| formula | system | method | remark | result |
|---|---|---|---|---|
| CO₂ adsorbate on Ru(101̄5) | - | r²SCAN+rVV10//rev-vdW-DF2 | the same calculation in rev-vdW-DF2 missed its lab check | adsorption energy (negative if bound) -1.48 eV; formation energy (against H2O(g), CH4(g) and H2(g)) 0.84 eV |
| amorphous oxide of In and Zn in the atomic ratio 5:1 | O atom (bonded to 4 In; 4.00 Å from the defect) at an O vacancy (charge 0; the missing O was bonded to 3 In; nearest metals In at 1.9 Å, In at 2.5 Å, In at 2.5 Å, In at 3.1 Å and In at 3.3 Å) | LAK on r²SCAN geometries | such values missed their lab check; a learned potential made the glass; it may ionize in a larger cell | quadrupole coupling C_Q of ¹⁷O 2.50 MHz |